Computed values

Compound, Symmetry, System, Theory, Remark, Result
clean Ru(0001), -, "reaction MoCl5 → MoCl4* + Cl* at a full inhibitor layer of acetylacetone (enol) (bound by Hacac → C5H7O2* + ½ H2; 2.5 per nm²), less one molecule per cell,, in-plane cell area 1.57 nm²", optB88-vdW//r2SCAN+rVV10, not checked against measurements, "ΔE, separated reactants → adsorbed products -4.58 eV"
4H-carborundum, -, "nitrogen–vacancy defect pair (NC–VC), 4H polytype, charge 0, spin 1/2, on the hexagonal site of C and the quasi-cubic site of C, about Cs symmetry, nucleus: C with 4 Si at 1.87 to 1.89 Å, 1.88 Å from the atom with the most spin, mean of 2 alike", HSE, -, ¹³C hyperfine A-tensor eigenvalue closest to zero 4.62 MHz; intermediate-magnitude principal value of the ¹³C hyperfine tensor 5.00 MHz; largest-magnitude principal component of the carbon-13 HFC tensor 10.9 MHz; core-polarization correction to the ¹³C Fermi-contact hyperfine coupling -1.62 MHz
Ta in place of Ti at the 180° domain wall on (100) in tetragonal PbTiO3, -, "with a and b clamped to SrTiO3, charge +1, defect at (0.5, 0.5, 0.5) of the non-polar parent's cell, one defect per 65 Å² of wall, wall moving held flat", LDA on r2SCAN+rVV10 geometries, not checked against measurements; may not be converged with the cell's length, clean-wall barrier for an equal wall area 0.360 eV
alpha-beryllium monoxide, -, carbon at the oxygen position (CO), r2SCAN with HSE06 band edges, such peaks were too low in GaN, emission maximum assuming radiative hole capture by a center of charge -2 3.80 eV
amorphous SiO₂ surface with an OH density of 4.1 nm⁻², -, "etch step (*O)2Si(OH)2 + HF(g) → (*O)2SiF(OH) + H2O(g) (HF replacing OH, with a neighbouring group of the surface as the proton's relay), 1.45 nm² cell, Si site starting with 1.60, 1.63, 1.64 and 1.64 Å bonds to O", r2SCAN+rVV10, "this method missed its lab check on barriers; one patch of a glass that a learned potential made; one site of one small amorphous model; the surface is metastable, as it has a lower form", forward activation barrier starting from the adsorbed reactant 0.84 eV; transition-state energy vs. reactants at infinite separation 0.06 eV; energy barrier of the back reaction from the adsorbed products 0.46 eV
monoclinic ZrO2, P21/c, "C on O's site next to interstitial H, charge +3, at a 3-fold site of O, C1 symmetry, local vibrational mode: the highest of 5, mainly a stretch of C-H", r²SCAN, -, change in harmonic wavenumber upon deuteration at the defect's H site -828.4 cm^-1; ratio of harmonic wavenumbers before and after replacing the H atom in the defect with deuterium 1.364; Δω_harm (¹²C→¹³C at defect C) -8.4 cm^-1
elementary step Nb(CH₃)* → Nb* + CH₃* on the Si-terminated NbSi₂(101̄2) slab, -, -, harmonic transition-state theory on rev-vdW-DF2, this method missed its lab check on barriers; the surface itself rearranges; the saddle has no imaginary mode on a rigid slab; an earlier saddle may be higher; the saddle is mainly another motion than the bond's breaking, "log10 of the reverse rate constant in s⁻¹ at 300 °C, per site at unit coverages 7.4"
"S-substituted InAs (F-43m, As-site dopant fraction 6.25%, dopant concentration 1.1×10²¹ cm⁻³)", -, "neutral dopant repeated periodically, cell clamped at the dopant-free r2SCAN+rVV10 lattice, SO coupling ignored", LAK on r2SCAN geometries, not checked against measurements; the sampled k-points may miss some valleys, penetration of the Fermi level into the conduction band 1.298 eV